First-principles data

LaMg2Co in Cmcm, no. 63; r²SCAN; main component Vzz of the EFG tensor at La: 1.95 ×10²¹ V/m²; lanthanum electric field gradient (EFG) asymmetry parameter: 0.87; absolute value of the nuclear quadrupole coupling constant of lanthanum: 9.72 MHz; highest La NQR frequency: 1.91 MHz; main component Vzz of the EFG tensor at Mg: -1.00 ×10²¹ V/m²; magnesium electric field gradient (EFG) asymmetry parameter: 0.54
La2Ru2Sn in C2/c, no. 15; r²SCAN; main component Vzz of the EFG tensor at La: -11.1 ×10²¹ V/m²; lanthanum electric field gradient (EFG) asymmetry parameter: 0.86; absolute value of the nuclear quadrupole coupling constant of lanthanum: 55.1 MHz; highest La NQR frequency: 10.9 MHz; main component Vzz of the EFG tensor at Ru: -0.98 ×10²¹ V/m²; ruthenium electric field gradient (EFG) asymmetry parameter: 0.88
Mg3Ru2ZnSn3 in P-62m, no. 189; r²SCAN; main component Vzz of the EFG tensor at Mg: 1.84 ×10²¹ V/m²; magnesium electric field gradient (EFG) asymmetry parameter: 0.02; absolute value of the nuclear quadrupole coupling constant of magnesium: 8.88 MHz; highest Mg NQR frequency: 2.66 MHz; main component Vzz of the EFG tensor at Ru: 7.39 ×10²¹ V/m²; ruthenium electric field gradient (EFG) asymmetry parameter: 0.00
CrOF in P21/c; r2SCAN+U; main component Vzz of the EFG tensor at Cr: -0.79 ×10²¹ V/m²; chromium electric field gradient (EFG) asymmetry parameter: 0.72; absolute value of the nuclear quadrupole coupling constant of chromium: 2.87 MHz; highest Cr NQR frequency: 1.55 MHz; main component Vzz of the EFG tensor at O: -8.34 ×10²¹ V/m²; oxygen electric field gradient (EFG) asymmetry parameter: 0.32